First-principles data

Calculations on the O₆TcTe₂ (1 1 2) surface (I4cm) with r2SCAN yield a surface energy of 0.70 J/m2.
With r2SCAN+rVV10, we obtain for the Ag₂AsCuS₄ (1 1 0) surface (I-42m) a surface energy of 0.47 J/m2.